DFT results

According to DFT (PBEsol), RhNi2Co3 [P4/mmm, No. 123] has an elastic constant C13 of 185.1 GPa, an elastic constant C33 of 321.7 GPa, an elastic constant C44 of 166.3 GPa, a largest single-site spin moment (m_max) of 1.730 μ_B, a Poisson's ratio (Hill) of 0.282 and an isotropic aggregate VP of 6.323 km s⁻¹.